Computed values

| formula | space group | functional | ΔE_f [eV/atom] |
|---|---|---|---|
| PbZnLi2O4 | I-42m, no. 121 | SevenNet-0 (machine-learned potential) | -1.46 |